As3 Nb3 P1 Sb2 Ta3 (space group C2), under an applied pressure of 2 GPa by DFT (r2SCAN) -> longest distance from Nb to its first shell of neighbours 2.733 Å, change in volume -1.180 %
Nb (space group Fddd), +0.75% biaxial strain in the (010) plane by DFT (PBEsol) -> longest distance from Nb to its first shell of neighbours 2.981 Å, strain normal to the (010) plane -0.942 %
B4 Nb3 (space group Immm) by DFT (r2SCAN) -> longest distance from Nb to its first shell of neighbours 2.575 Å
ordered Ta0.5Nb0.5Bi (space group Pmm2), (010) biaxial strain, ε = -2% by DFT (r2SCAN) -> longest distance from Nb to its first shell of neighbours 2.887 Å, strain normal to the (010) plane 2.608 %
Nb5 Pd1 (space group Cmmm), (010) biaxial strain, ε = +1% by DFT (r2SCAN) -> longest distance from Nb to its first shell of neighbours 3.354 Å, strain normal to the (010) plane -1.016 %
Mo1 Nb3 Ru2 (space group Cmmm), (001) biaxial strain, ε = -0.75% by DFT (r2SCAN) -> longest distance from Nb to its first shell of neighbours 3.205 Å, strain normal to the (001) plane 0.682 %
Nb1 Pt2 (space group Immm), [010] axis strained uniaxially by +1% by DFT (r2SCAN) -> longest distance from Nb to its first shell of neighbours 2.844 Å, mean transverse strain -0.384 %
Nb1 Ni3 (space group Pmmn), (010) biaxial strain, ε = +0.8% by DFT (r2SCAN) -> longest distance from Nb to its first shell of neighbours 2.631 Å, strain normal to the (010) plane -0.596 %
ordered BaGaTa0.5Nb0.5O5 (space group P-1), (001) biaxial strain, ε = -1.2% by DFT (r2SCAN) -> longest distance from Nb to its first shell of neighbours 2.019 Å, strain normal to the (001) plane 0.594 %
NbVFe (space group Imma), +1.2% biaxial strain in the (010) plane by DFT (r2SCAN) -> longest distance from Nb to its first shell of neighbours 3.044 Å, strain normal to the (010) plane -0.917 %
Nb2 Pd1 Si2 (space group Immm), [100] axis strained uniaxially by +0.75% by DFT (r2SCAN) -> longest distance from Nb to its first shell of neighbours 3.322 Å, mean transverse strain -0.238 %
Ga1 Nb1 Ru3 Ti1 (space group Amm2), [001] axis strained uniaxially by +3% by DFT (r2SCAN) -> longest distance from Nb to its first shell of neighbours 3.180 Å, mean transverse strain -0.853 %
Nb2 Pd3 (space group Immm), [010] axis strained uniaxially by -3% by DFT (r2SCAN) -> longest distance from Nb to its first shell of neighbours 3.057 Å, mean transverse strain 1.270 %
Nb1 O4 Sc1 (space group C2/m), (001) biaxial strain, ε = +2.4% by hybrid DFT (HSE06) -> longest distance from Nb to its first shell of neighbours 2.268 Å, strain normal to the (001) plane -1.376 %
La2 Li1 Nb1 O6 (space group P21/c), (001) biaxial strain, ε = -0.5% by DFT (r2SCAN) -> longest distance from Nb to its first shell of neighbours 1.994 Å, strain normal to the (001) plane 0.454 %
NbCuNi6 (space group Cmmm), -2% biaxial strain in the (001) plane by DFT (r2SCAN) -> longest distance from Nb to its first shell of neighbours 2.603 Å, strain normal to the (001) plane 2.011 %